bond-breaking step CH3CH2OH* → CH2CH2OH* + H* on fluorine-precovered ruthenium (0001), 11.8 F nm⁻², A = 1.02 nm² by harmonic transition-state theory on RPBE//rev-vdW-DF2 (remark: the barrier may be too high, as the path starts above the reactants' lowest state; any barrier to entering the layer is left out) -> log10 γ (reaction probability per gas-phase collision with the surface, no blocking by the layer, 300 °C) -21.1